| Crystal | Space group | System | Method | Remark | Result |
|---|---|---|---|---|---|
| rhombohedral NaRhF6 | R-3 | (0001) in-plane biaxial strain of -2.4%, no out-of-plane cell relaxation | PBEsol | - | DOS near EF (about ±0.2 eV) 0.894 states/eV per atom; spin polarization around the Fermi energy -100 %; highest spin magnetic moment among all atomic sites 1.031 Bohr magnetons; strain energy 0.428 meV per atom; average in-plane normal stress (+ tensile, − compressive) -0.300 GPa |
| rhombohedral Ni3B | R-3c | - | WC | - | DOS near EF (about ±0.2 eV) 0.439 states/eV per atom |
| trigonal RbNaZnF6 | P312 | using the RbNaHgF6 cell parameters | HSE06 | doubtful: a missing or small moment may come from starting with too little spin, or none | DOS near EF (about ±0.2 eV) 1.212 states/eV per atom |
| trigonal BaSrCu2Si2 | P-3m1 | - | r2SCAN+SOC | - | DOS near EF (about ±0.2 eV) 0.654 states/eV per atom |
| Ta2Nb2CN | P3m1 | - | SOGGA | - | DOS near EF (about ±0.2 eV) 0.373 states/eV per atom |
| hexagonal Ta4Ti3 | P6/mmm | - | MS1 | - | DOS near EF (about ±0.2 eV) 1.551 states/eV per atom |
| V2NiSi2 | P4/mbm | on the lattice of Ti2NiSi2 | LDA | - | DOS near EF (about ±0.2 eV) 0.950 states/eV per atom |
| Ru3Pd3Ge2Si | Amm2 | - | r²SCAN | - | DOS near EF (about ±0.2 eV) 0.610 states/eV per atom |
| cubic TiV2Au | F-43m | using the TiV2Ir cell parameters | PBEsol | - | DOS near EF (about ±0.2 eV) 1.179 states/eV per atom; Fermi velocity averaged over the Fermi surface 2.348 10⁵ m/s; orientationally averaged unscreened plasma frequency 3.886 eV; (ρλ)_avg over directions 8.603 10⁻¹⁶ Ω m² |
| monoclinic Sr4AgAs | P2/m | - | SOGGA | - | DOS near EF (about ±0.2 eV) 0.700 states/eV per atom |
| tetragonal TiMoCo6 | P4/mmm | using the TiMoRu6 cell parameters | vdW-DF-cx | doubtful | DOS near EF (about ±0.2 eV) 1.106 states/eV per atom; spin polarization around the Fermi energy -82.99 %; highest spin magnetic moment among all atomic sites 1.021 Bohr magnetons |
| trigonal MgScTa | P3m1 | - | HSE06 | - | DOS near EF (about ±0.2 eV) 0.356 states/eV per atom; Fermi velocity averaged over the Fermi surface 4.373 10⁵ m/s; Hill-averaged shear modulus GH 43.31 GPa; VRH Young's modulus 111.2 GPa; c11 175.4 GPa; c12 71.35 GPa |
| anti-CdI2-type Ta2C | - | - | optB88-vdW | - | DOS near EF (about ±0.2 eV) 0.247 states/eV per atom |
| trigonal PtSnTe3S | P3m1 | [11-20] axis strained uniaxially by +0.5% | rVV10 | - | DOS near EF (about ±0.2 eV) 0.519 states/eV per atom; strain energy 0.081 meV per atom; uniaxial stress σ (positive in tension) 0.235 GPa |
| WMoGa | I4mm | on the lattice of TaMoGa | r²SCAN | - | DOS near EF (about ±0.2 eV) 0.812 states/eV per atom; Fermi velocity averaged over the Fermi surface 3.817 10⁵ m/s; orientationally averaged unscreened plasma frequency 5.303 eV; intraband plasma frequency ωp (E ∥ ab) 4.814 eV; ωp ∥ c 6.165 eV; (ρλ)_avg over directions 8.960 10⁻¹⁶ Ω m² |
| tetragonal Nb3TiMo4 | P4/mmm | - | r2SCAN+rVV10 | - | DOS near EF (about ±0.2 eV) 0.899 states/eV per atom |
| tetragonal FeAg2Cu | P4/mmm | - | r2SCAN+SOC | - | DOS near EF (about ±0.2 eV) 0.550 states/eV per atom; highest spin magnetic moment among all atomic sites 3.156 Bohr magnetons; magnitude of the largest atomic orbital magnetic moment 0.059 Bohr magnetons |
| Ti2Ni | I4/mmm | +2.4% biaxial strain in the (001) plane, other dimensions held | WC | - | DOS near EF (about ±0.2 eV) 0.805 states/eV per atom; Fermi velocity averaged over the Fermi surface 3.286 10⁵ m/s |
| orthorhombic TiNb2MoN4 | Pmm2 | - | r2SCAN+SOC | - | DOS near EF (about ±0.2 eV) 0.177 states/eV per atom |
| YScSi | P4/nmm | - | HSEsol | - | DOS near EF (about ±0.2 eV) 0.486 states/eV per atom; Hill-averaged shear modulus GH 62.74 GPa; VRH Young's modulus 151.1 GPa; c11 144.4 GPa; c12 61.28 GPa; c13 38.62 GPa |
| orthorhombic Hf3TiC2N2 | Cmmm | - | HSE06 | - | DOS near EF (about ±0.2 eV) 0.230 states/eV per atom |
| tetragonal ZrTaNbRu3 | P4mm | - | OFR2 | - | DOS near EF (about ±0.2 eV) 0.933 states/eV per atom |
| rhombohedral HfNbC2 | R-3m | biaxial ε∥ = +3%, (11-20) plane | r²SCAN | doubtful: the average over energy may be far from the value at the Fermi level itself, and can even change the other way | DOS near EF (about ±0.2 eV) 0.325 states/eV per atom |
| rhombohedral Nb2W2C3 | R3m | - | PBEsol | - | DOS near EF (about ±0.2 eV) 0.429 states/eV per atom |
| orthorhombic VCu5 | Cmmm | - | PBEsol | not the ground state | DOS near EF (about ±0.2 eV) 0.726 states/eV per atom; spin polarization around the Fermi energy 23.80 %; Hill-averaged shear modulus GH 55.24 GPa; VRH Young's modulus 148.7 GPa; highest spin magnetic moment among all atomic sites 1.542 Bohr magnetons; νH 0.346 |
| tetragonal TiVCu2Ge4 | P4mm | - | PBEsol | - | DOS near EF (about ±0.2 eV) 0.309 states/eV per atom; Hill-averaged shear modulus GH 85.18 GPa; VRH Young's modulus 212.2 GPa; c11 231.2 GPa; c12 108.3 GPa; c13 90.78 GPa |
| tetragonal NbV2Rh3 | P4/mmm | - | rVV10 | - | DOS near EF (about ±0.2 eV) 1.091 states/eV per atom |
| W3Mo5 | P4mm | - | HSEsol+SOC | doubtful | DOS near EF (about ±0.2 eV) 0.382 states/eV per atom |
| orthorhombic ordered Zr0.5Ti0.5Si | Amm2 | - | HISS | - | DOS near EF (about ±0.2 eV) 0.246 states/eV per atom; Fermi velocity averaged over the Fermi surface 4.477 10⁵ m/s |
| trigonal Ga3AsSb2 | P3m1 | - | GAM | - | DOS near EF (about ±0.2 eV) 0.044 states/eV per atom |
| CuCdAs | P63mc | on the lattice of CuZnAs | r²SCAN | - | DOS near EF (about ±0.2 eV) 0.055 states/eV per atom |
| tetragonal YCoSi | P4/nmm | - | revTPSS | - | DOS near EF (about ±0.2 eV) 0.835 states/eV per atom; spin polarization around the Fermi energy 8.83 %; highest spin magnetic moment among all atomic sites 0.062 Bohr magnetons |